First-principles data

| crystal | space group | case | method | interatomic distance d_N–La from the defect N, averaged over 3 adjacent La atoms [Å] |
|---|---|---|---|---|
| hexagonal La2O3 | P-3m1 | N_O-V_O, defect charge 0, pair on a 4-fold O site and a 6-fold O site, point group Cs | PBEsol at r2SCAN's lattice | 2.343 |